When trigonal Sn<sub>2</sub>ZnAg<sub>2</sub>Sc<sub>4</sub> [P-3m1, no. 164] (no spin) is calculated with DFT (r2SCAN), the mean atomic volume is 21.7 Å^3/atom.
We ran DFT (r2SCAN) on K2NaMnH5 [I4/mcm] and found that its theoretical band gap E<sub>g</sub> is 2.48 eV.
We ran a learned potential, harmonic, on a structure that the potential relaxed and DFT didn't on tetragonal Al<sub>5</sub>Ga<sub>3</sub>Cd<sub>4</sub>S<sub>16</sub> [I-4, no. 82] and found that its lowest zone-center optical phonon frequency (MLIP, imaginary shown as negative) is 61 cm^-1, its highest Γ-point phonon frequency without LO-TO splitting (machine-learning potential) is 492 cm^-1, its minimum phonon frequency over cell-doubling q-points with a machine-learned interatomic potential (negative values denote imaginary frequencies) is 45 cm^-1, its largest imaginary phonon frequency from a machine-learning potential (given as negative, 0 if none) is 0 cm^-1, its maximum phonon frequency (machine-learning potential) is 502 cm^-1 and its ⟨ω<sub>ph</sub>⟩ (ML potential) is 248 cm^-1.
When rhombohedral MgLiF<sub>3</sub> [R-3, no. 148] is calculated with DFT (r2SCAN), the D<sub>calc</sub> is 2.92 g/cm³ and the E<sub>coh</sub> is 4.72 eV atom⁻¹.
We ran PBEsol+DMFT at 600 K with a fixed double counting on NbMnBe [Pnma] and found that its percentage of magnetic-ion-derived states at the poorer edge of the DMFT gap E<sub>g</sub>, reported as 0 if E<sub>g</sub> is zero or set by a wide band is 0.0 % and its mean long-time local moment on manganese in dynamical mean-field theory is 1.1 μB.
When hexagonal CrZrP [P-62m, no. 189] is calculated with DFT (r2SCAN), the total magnetic moment per atom is 0.74 μ_B/atom.
Measurements on Si2O5H2 (monoclinic, P2/c) find a density of 2060 kg/m³. We ran r2SCAN+rVV10 on orthorhombic Si<sub>2</sub>O<sub>5</sub>H<sub>2</sub> [Ccc2, no. 37] and found that its D<sub>calc</sub> is 2.18 g/cm³, its formation energy with respect to competing phases is 41 meV atom⁻¹ and its E<sub>coh</sub> is 5.52 eV atom⁻¹.
When tetragonal ThSiAs [P4/nmm, no. 129] is calculated with r2SCAN+rVV10, the theoretical band gap E<sub>g</sub> is 0.00 eV.
We ran r2SCAN+rVV10 on MoSCl [F-43m] and found that its theoretical direct band gap is 1.11 eV.
We ran hybrid DFT (HSE06) on triclinic Al<sub>3</sub>SiO<sub>5</sub>N [P1, no. 1] and found that its theoretical band gap E<sub>g</sub> is 6.52 eV.
When tetragonal MnSrAs<sub>2</sub> [P4/nmm, no. 129] is calculated with DFT (r2SCAN), the E<sub>form</sub> is -0.90 eV atom⁻¹.
When monoclinic SnZn<sub>3</sub>Cs<sub>2</sub>P<sub>4</sub> [Cm, no. 8] is calculated with HSEsol, the total magnetic moment per atom is 0.00 μ_B/atom.
When akimotoite (MgSiO3) [R-3] is calculated with DFT-PBE, the total magnetic moment per atom is 0.00 μ_B/atom.
When chalcopyrite Ga<sub>0.5</sub>Al<sub>0.5</sub>As is calculated with an optimally tuned hybrid (PBE-based, with a spin-orbit correction), the excess of the minimum direct energy gap over E<sub>g</sub> as predicted by the optimally tuned hybrid is 0.00 eV.
We ran DFT (r2SCAN) on triclinic Cr<sub>2</sub>Al<sub>2</sub>S<sub>5</sub> [P1, no. 1] and found that its total magnetic moment per atom is 0.00 μ_B/atom.
When zinc-blende ZnS [F-43m] is calculated with G₀W₀@r2SCAN, the offset of the lowest direct bandgap above the fundamental bandgap in one-shot GW before excitonic corrections is 0.00 eV.
We ran DFT-PBE on cubic lithium hexafluoroarsenate(V) (LiAsF<sub>6</sub>) [Fm-3m, no. 225] and found that its D<sub>calc</sub> is 2.87 g/cm³, its formation energy with respect to competing phases is 5 meV atom⁻¹ and its E<sub>coh</sub> is 3.80 eV atom⁻¹.
When Sr2CrOsO6 [R-3] is calculated with r2SCAN+U, the mean atomic volume is 11.9 Å^3/atom.
We ran DFT-PBE on tetragonal OsTa<sub>5</sub>B<sub>4</sub> [P4/m, no. 83] (no spin) and found that its E<sub>form</sub> is -0.65 eV atom⁻¹.
When orthorhombic BiKRbAs [P2<sub>1</sub>2<sub>1</sub>2<sub>1</sub>, no. 19] is calculated with r2SCAN+rVV10, the D<sub>calc</sub> is 4.54 g/cm³, the formation energy with respect to competing phases is 19 meV atom⁻¹ and the E<sub>coh</sub> is 2.36 eV atom⁻¹.
When orthorhombic MnBe<sub>2</sub>K<sub>2</sub>S<sub>4</sub> [I222, no. 23] is calculated with DFT (r2SCAN), the maximum on-site magnetic moment is 3.93 μB, the μ_0M_s is 0.00 T and the energy advantage of parallel spin alignment over the best alternative arrangement is -408 meV per magnetic atom.
We ran DFT (r2SCAN) on monoclinic Cr<sub>2</sub>Mn<sub>2</sub>NiO<sub>8</sub> [C2/m, no. 12] and found that its mean atomic volume is 9.8 Å^3/atom.
We ran r2SCAN+rVV10 on orthorhombic HgSrNa<sub>2</sub>P<sub>2</sub> [Pmc2<sub>1</sub>, no. 26] and found that its elastic shear modulus is 22 GPa and its Young's modulus E is 57 GPa.
We ran r2SCAN+U on orthorhombic VCoO<sub>4</sub> [Imma, no. 74] and found that its mean atomic volume is 9.4 Å^3/atom.
When monoclinic TaMnO<sub>3</sub>F [Cc, no. 9] is calculated with r2SCAN+U, the D<sub>calc</sub> is 6.87 g/cm³ and the formation energy with respect to competing phases is 26 meV atom⁻¹.
When NaMoF4 [P21/c] is calculated with r2SCAN+U, the maximum on-site magnetic moment is 1.70 μB, the μ_0M_s is 0.00 T and the energy advantage of parallel spin alignment over the best alternative arrangement is -3 meV per magnetic atom.
We ran DFT (r2SCAN) on tetragonal Be<sub>2</sub>Ir<sub>2</sub>Si [I4/mmm, no. 139] and found that its E<sub>form</sub> is -0.55 eV atom⁻¹.
We ran DFT (r2SCAN) on cubic Fe<sub>2</sub>MnTa [Fm-3m, no. 225] and found that its maximum on-site magnetic moment is 3.06 μB, its μ_0M_s is 1.24 T, its unsigned degree of spin polarisation at E<sub>F</sub> is 50 % and its energy advantage of parallel spin alignment over the best alternative arrangement is 9.9 meV per magnetic atom.
When trigonal Ir<sub>2</sub>CaAs<sub>2</sub> [P3<sub>2</sub>21, no. 154] is calculated with DFT (r2SCAN), the mean atomic volume is 19.9 Å^3/atom.
We ran HSE06+D3 on tetragonal VNbO<sub>4</sub> [I4<sub>1</sub>md, no. 109] and found that its maximum on-site magnetic moment is 1.51 μB and its μ_0M_s is 0.36 T.
We ran DFT (r2SCAN) on trigonal Pd<sub>2</sub>YLu<sub>2</sub> [P3m1, no. 156] and found that its mean atomic volume is 23.8 Å^3/atom.
When monoclinic SnCuLa<sub>2</sub>O<sub>6</sub> [P2<sub>1</sub>/c, no. 14] is calculated with DFT (r2SCAN), the maximum on-site magnetic moment is 0.54 μB, the μ_0M_s is 0.00 T and the energy advantage of parallel spin alignment over the best alternative arrangement is -110 meV per magnetic atom.